DFT results

Q: What does ωB97M-V//r2SCAN+rVV10 give for the reaction Hthd → thd* + H* (by O-H scission, opening one of the surface's Si-O bonds; Hthd = 2,2,6,6-tetramethyl-3,5-heptanedione (enol)) on methylated a-SiO2 slab modeling SiOCH, bearing 2.8 Si-CH3 groups and 1.4 OH groups per nm² (1.45 nm² of surface per supercell) (remark: not checked against measurements; one patch of a glass that a learned potential made; the slab may have a lower form)?
A: The reaction energy (from the separated reactants to the adsorbed products) is -0.31 eV.

Task: estimate the HSE06-D3(BJ)//r2SCAN+rVV10 result for the reaction Hf(NMe2)3* → Hf(NMe2)2* + NMe2* (further dissociation; following Hf(NMe2)4 → Hf(NMe2)3* + NMe2*; the grafted Hf is bonded to three O of the surface) on bare m-ZrO2(-111) (slab model with a 1.33 nm² lateral cell) (remark: not checked against measurements).
Answer: reaction energy 1.22 eV

Q: What does RPBE//rev-vdW-DF2 give for *SiHCl2 → *SiHCl + *Cl on C54-TiSi2(111) (Si-terminated) (remark: not checked against measurements)?
A: The reaction energy (each species adsorbed separately) is -0.09 eV.

Task: estimate the r2SCAN+rVV10//rev-vdW-DF2 result for the reaction Si2Cl6* → 2 SiCl3* on Si-terminated CoSi2(111) (remark: not checked against measurements).
Answer: reaction energy (each species adsorbed separately) -1.92 eV

Q: What does rev-vdW-DF2//r2SCAN+rVV10 give for the reaction MoO2Cl2 → MoOCl2* + O* at a full inhibitor layer of pyrrole (bound by pyrrole → C4H4N* + ½ H2; 4.6 per nm²) on bare Mo(110) (1.54 nm² cell) (remark: not checked against measurements; includes a rearrangement of the surface; the inhibitors move aside, over an unknown barrier)?
A: The reaction energy (from the separated reactants to the adsorbed products) is -1.52 eV.

Task: estimate the r2SCAN+rVV10//rev-vdW-DF2 result for the surface step NH* + O* → OH* + N* over Al/Rh-terminated RhAl(110) (remark: not checked against measurements).
Answer: reaction energy (each species adsorbed separately) 1.05 eV

Task: estimate the RPBE//rev-vdW-DF2 result for the dissociation of adsorbed Al(CH3CH(CH2)CH3)2F into adsorbed Al(CH3CH(CH2)CH3)F and CH3CH(CH2)CH3 on Al-terminated Al3Ti(110) (remark: this method puts whole depositions too far uphill).
Answer: reaction energy (each species adsorbed separately) -0.35 eV

Q: What does PBE0-D3(BJ) on r2SCAN+rVV10 geometries give for the reaction Si-O + H2O → Si-OH + H-O of one molecule with one Si-O bond in Si30C10O55H30 model of organosilicate glass (SiCOH) with a methyl-to-silicon ratio of 1:3 (3-bond average, typical sites) (remark: the same calculation in r2SCAN+rVV10 missed its lab check on reaction energies; the glass is a bond-switching model)?
A: The reaction energy (from the free gas and the empty glass, negative if favourable) is 0.33 eV.

Q: What does optB88-vdW//rev-vdW-DF2 give for the step in which adsorbed CCHCCHO and adsorbed O react to give adsorbed CCHCCO and adsorbed OH on Ru(10-15) (remark: not checked against measurements)?
A: The reaction energy (each species adsorbed separately) is 0.54 eV.

Task: estimate the r2SCAN+rVV10//rev-vdW-DF2 result for I* + H2O* → OH* + HI* on Si-terminated TaSi2(10-12) (remark: not checked against measurements; the surface itself rearranges).
Answer: reaction energy (each species adsorbed separately) 0.65 eV

Task: estimate the rev-vdW-DF2//r2SCAN+rVV10 result for the etch step (*N)2SiF2 + H2(g) → (*N)SiHF2 + *NH (H2 breaking the Si-N back bond; once the site has reacted with 1 HF; the site also has a dative bond to *NH2) on Si3N4(0001) (β phase) covered by NH2 at 6.0 per nm² and NH at 6.0 per nm² (periodic surface cell, 1.50 nm² in area) (remark: not checked against measurements; other bonds change too).
Answer: reaction energy (from the separated reactants to the product) 0.04 eV and reaction energy (from the separated reactants to the product, at the best site found) 0.01 eV

Task: estimate the rev-vdW-DF2//r2SCAN+rVV10 result for the reaction SiH4 → SiH3* + H* (dissociative adsorption) on bare Rh(111) (0.99 nm² cell) (remark: not checked against measurements; its electronic state is in doubt; other bonds change too; r2SCAN+rVV10's magnetism here may be an artefact).
Answer: reaction energy (from the separated reactants to the product) -3.38 eV

Q: What does r2SCAN+rVV10 give for the reaction O-H* + HfCl4 → O-HfCl3* + HCl at a full inhibitor layer of butanethiol (bound by BuSH + OH* → C4H9S* + H2O; 4.1 per nm²), less one molecule per cell, on amorphous MoO3 with 4.1 OH per nm² (a model of molybdenum's native oxide) (1.46 nm² cell) (remark: not checked against measurements; one patch of a glass that a learned potential made; the separated products may be too high)?
A: The reaction energy (from the separated reactants to the separated products) is -0.15 eV.

Task: estimate the r2SCAN+rVV10//rev-vdW-DF2 result for the reaction Ni(CH3CH(CH2)CH3)(tmeda)Cl* → Ni(tmeda)Cl* + CH3CH(CH2)CH3* on Al/Ni-terminated NiAl(110) (tmeda: tetramethylethylenediamine) (remark: this method puts whole depositions too far uphill).
Answer: reaction energy (each species adsorbed separately) -0.87 eV

Q: What does optB88-vdW//rev-vdW-DF2 give for the elementary step RuHCl3* + * → RuCl3* + H* on RuAl(100) with Al termination (remark: this method puts whole depositions too far uphill; a bond is so stretched that an adsorbate may be little more than its pieces)?
A: The reaction energy (each species adsorbed separately) is 0.71 eV.

Q: What does rev-vdW-DF2 on r2SCAN+rVV10 geometries give for the reaction Si-O + HF → Si-F + H-O of one molecule with one Si-O bond in Si44O66 model of amorphous SiOₓ with x = 1.5 (at one 1.65 Å bond picked for a low product, with the attacked Si bonded to 2 O and 2 Si, and the leaving O to 2 Si at an angle of 153° to the bond) (remark: the same calculation in r2SCAN+rVV10 missed its lab check on reaction energies; the glass is a bond-switching model)?
A: The reaction energy (from the free gas and the empty glass, negative if favourable) is -0.55 eV.

Task: estimate the rev-vdW-DF2//r2SCAN+rVV10 result for the reaction Hf(NMe2)4 → Hf(NMe2)3* + NMe2* (Hf(NMe2)4 = tetrakis(dimethylamido)hafnium) at a full inhibitor layer of 3-hexyne (bound by hexyne → C6H9* + ½ H2; 3.0 per nm²), less one molecule per cell, on Pt (111), bare (1.67 nm² of surface per supercell) (remark: not checked against measurements).
Answer: reaction energy (from the separated reactants to the adsorbed products) 0.84 eV

Q: What does r2SCAN+rVV10//rev-vdW-DF2 give for CH2CH(ads) → CH2(ads) + CH(ads) on Si-terminated t-WSi2(112) (remark: not checked against measurements; the surface itself rearranges)?
A: The reaction energy (each species adsorbed separately) is -0.48 eV.

Q: What does HSE06-D3(BJ)//r2SCAN+rVV10 give for the reaction Si2H6 → SiH2(SiH3)* + H* (opening one of the surface's Si-Ge bonds) on Cl-covered Si0.5Ge0.5(100)-(2×1) in which both atoms of every dimer carry one Cl each (1.22 nm² of surface per supercell) (remark: not checked against measurements; one random arrangement of the alloy)?
A: The reaction energy (from the separated reactants to the adsorbed products, with the surface annealed) is 0.07 eV.

Q: What does optB88-vdW//rev-vdW-DF2 give for the elementary step CH2CH* + * → C2H2* + H* on Mo5Si3(110) with Si termination (remark: not checked against measurements)?
A: The reaction energy (each species adsorbed separately) is -0.34 eV.

Q: What does RPBE//rev-vdW-DF2 give for the loss of one Cl atom from adsorbed AlH2Cl to the Ir(111) surface, leaving AlH2* and Cl* (remark: this method puts whole depositions too far uphill; a bond is so stretched that an adsorbate may be little more than its pieces)?
A: The reaction energy (each species adsorbed separately) is 1.41 eV.

Q: What does r2SCAN+rVV10 give for the etch step F2(g) → 2 F (together on 1 S) (F2 breaking its F-F bond) on monolayer MoS2 (1.40 nm² cell) (remark: not checked against measurements)?
A: The reaction energy (from the separated reactants to the product) is -1.92 eV.

Task: estimate the RPBE//rev-vdW-DF2 result for the loss of one N atom from adsorbed CH3C(CH3)(O)N to the Cu(111) surface, leaving CH3C(CH3)O* and N* (remark: not checked against measurements).
Answer: reaction energy (each species adsorbed separately) 0.27 eV

Task: estimate the rev-vdW-DF2 result for the reaction SiH2F* → SiH2* + F* on Ru/Si-terminated CsCl-type RuSi(110) (remark: not checked against measurements).
Answer: reaction energy (each species adsorbed separately) 0.89 eV

Q: What does HSE06-D3(BJ)//r2SCAN+rVV10 give for the reaction Mo(PhEt)2 → Mo(PhEt)* + PhEt (Mo(PhEt)2 = bis(ethylbenzene)molybdenum) on amorphous Al2O3 with 7.2 OH per nm² (2.22 nm² cell) (remark: not checked against measurements; one patch of a glass that a learned potential made; other bonds change too; the slab has a lower form)?
A: The reaction energy (from the separated reactants to the adsorbed products) is 0.49 eV, the reaction energy (from the separated reactants to the separated products) is 1.22 eV and the desorption energy of the gaseous product is 0.73 eV.

Q: What does r2SCAN+rVV10//rev-vdW-DF2 give for the TiCl4* + AlH3* ⟶ AlH3Cl* + TiCl3* step at the Al-terminated γ-TiAl (110) slab (remark: this method puts whole depositions too far uphill; a bond is so stretched that an adsorbate may be little more than its pieces; the energy of spin polarization is rev-vdW-DF2's; the slab's lower magnetic state isn't used)?
A: The reaction energy (each species adsorbed separately) is -0.13 eV.

Task: estimate the r2SCAN+rVV10//rev-vdW-DF2 result for the MoSi2(10-11) surface reaction CH3C(CH2)N* → CH3C(CH)N* + H* (hexagonal crystal structure, Si-terminated slab) (remark: not checked against measurements).
Answer: reaction energy (each species adsorbed separately) -0.39 eV

Q: What does rev-vdW-DF2//r2SCAN+rVV10 give for the reaction O-H* + Mo(MeCp)(CO)2(NO) → O-Mo(CO)2(NO)* + MeCpH (Mo(MeCp)(CO)2(NO) = dicarbonyl(methylcyclopentadienyl)(nitrosyl)molybdenum) on TiN(111), with a full layer of O in the places of the next N, and H on one O in three (0.93 nm² cell) (remark: not checked against measurements)?
A: The reaction energy (from the separated reactants to the separated products) is -0.17 eV.

Q: What does rev-vdW-DF2 give for the splitting of adsorbed CH3CCH2 into adsorbed CH2CCH2 and one hydrogen adatom on the nitrogen-terminated (10-11) plane of epsilon-phase TaN (remark: not checked against measurements)?
A: The reaction energy (each species adsorbed separately) is -0.84 eV.

Q: What does rev-vdW-DF2//r2SCAN+rVV10 give for the etch step XeF2(g) → F (on 1 Al) + XeF (on 1 Al) (XeF2 breaking its Xe-F bond) on uncovered Al(111) surface (periodic surface cell, 1.10 nm² in area) (remark: not checked against measurements)?
A: The reaction energy (from the separated reactants to the product) is -3.18 eV.

Task: estimate the r2SCAN+rVV10//rev-vdW-DF2 result for the reaction SiH3* → SiH2* + H* on Co/Si-terminated CoSi(100) (remark: not checked against measurements; the slab's lower magnetic state isn't used).
Answer: reaction energy (each species adsorbed separately) -0.02 eV

Q: What does RPBE//rev-vdW-DF2 give for the decomposition of adsorbed C2H4 to adsorbed CH2CH and adsorbed H on silicon-terminated TiSi(210) (indexed with b < c < a) (remark: not checked against measurements)?
A: The reaction energy (each species adsorbed separately) is -0.02 eV.